DFT results

Hf₂ZrS₂Se₄, Nb replacing Hf (next to 1 S and 5 Se) in a sheet, 1 out of 6 | HSE06 hybrid DFT | electron affinity 5.13 eV